Compound, Symmetry, Theory, Remark, Result
tetragonal Co2 Ni1 Pt1 Si2, "P-4m2, No. 115", PBEsol+SOC, -, average DOS within approximately ±0.4 eV of the Fermi level 0.668 states/eV per atom
tetragonal O1 Pd4 S3, "I-42m, No. 121", PBEsol, -, average DOS within approximately ±0.4 eV of the Fermi level 0.292 states/eV per atom; polycrystalline shear modulus in the Voigt-Reuss-Hill approximation 21.59 GPa; Young's modulus (Voigt–Reuss–Hill average) 61.20 GPa; highest Gamma-point phonon wavenumber of the calculated cell 449.3 cm^-1; energy relative to the composition-weighted average of PdO and PdS in their P42/mmc forms 30.57 meV per atom; Poisson's ratio ν_H in the Hill approximation 0.418
monoclinic ordered Sr1.5Ca1.5Ag2Zn, "C2/m, No. 12", PBEsol, -, average DOS within approximately ±0.4 eV of the Fermi level 0.719 states/eV per atom; polycrystalline shear modulus in the Voigt-Reuss-Hill approximation 16.45 GPa; Young's modulus (Voigt–Reuss–Hill average) 42.72 GPa; highest Gamma-point phonon wavenumber of the calculated cell 161.6 cm^-1; energy relative to the composition-weighted average of Ca3Ag2Zn and Sr3Ag2Zn in their Cmmm forms 16.69 meV per atom; Poisson's ratio ν_H in the Hill approximation 0.299
tetragonal Ga1 In2 Ir2 Pd1, "I4mm, No. 107", HSE06, -, average DOS within approximately ±0.4 eV of the Fermi level 0.192 states/eV per atom; energy relative to the composition-weighted average of Ir2PdGa3 and Ir2PdIn3 in their P4/mmm forms 28.53 meV per atom
tetragonal Ba1 Ca2 La1 Ni1, "P4/mmm, No. 123", optB86b-vdW, -, average DOS within approximately ±0.4 eV of the Fermi level 0.988 states/eV per atom
orthorhombic Cr1 Mn2 Mo6 W3, "Imm2, No. 44", r2SCAN, -, average DOS within approximately ±0.4 eV of the Fermi level 0.788 states/eV per atom; highest Gamma-point phonon wavenumber of the calculated cell 283.1 cm^-1; energy relative to the composition-weighted average of WMo2Cr and WMo2Mn in their F-43m forms -4.805 meV per atom
orthorhombic Ir1 Pb1, "Cmcm, No. 63", BEEF-vdW, -, average DOS within approximately ±0.4 eV of the Fermi level 0.689 states/eV per atom
monoclinic N3 Y2 Zr1, "C2/m, No. 12", HSE06, -, average DOS within approximately ±0.4 eV of the Fermi level 0.164 states/eV per atom; highest Gamma-point phonon wavenumber of the calculated cell 579.3 cm^-1
tetragonal Hf2 Si1, "I4/mcm, No. 140", HSE06, doubtful, average DOS within approximately ±0.4 eV of the Fermi level 0.260 states/eV per atom
trigonal C1 N5 Ti6, "P-3m1, No. 164", r²SCAN+SOC, -, average DOS within approximately ±0.4 eV of the Fermi level 0.374 states/eV per atom
monoclinic Fe3 La2 Si6 Y1, "C2/m, No. 12", PBEsol, -, average DOS within approximately ±0.4 eV of the Fermi level 0.738 states/eV per atom
WNbS2Te2, Cm, r²SCAN+rVV10, -, average DOS within approximately ±0.4 eV of the Fermi level 0.436 states/eV per atom; highest Gamma-point phonon wavenumber of the calculated cell 379.4 cm^-1